{"compound": "monoclinic HfO2", "space_group": "P21/c", "system": "As on Hf's site, net spin 0 μB at charge +1 and 1 μB at charge 0", "method": "hybrid DFT (HSE06)", "remark": "one charge is never the lowest (negative U); such values missed their lab check", "luminescence band width at 0 K for capture of an electron by the defect with charge +1 [eV]": 0.56}